DFT results

Compound	Symmetry	Theory	Density [g/cm³]	Energy above competing phases [meV/atom]	Cohesive energy [eV/atom]
Pb2In3Br7	Cmc2_1, no. 36	DFT-r2SCAN	4.96	31	2.74